Computed values

Within r²SCAN, Mn_Co at the Σ9 (221)[1-10] STGB in fluorite-type CoSi2 (with 0.79 solute atoms per square nanometre) (remark: a lower, rearranged form isn't counted) is found to have a shortest Mn-Si distance of 2.31 Å, a shortest Mn-Co distance of 2.63 Å, a Bader charge of the Mn solute of 0.05 e and an expansion normal to the boundary, relative to the clean one of 0.01 Å.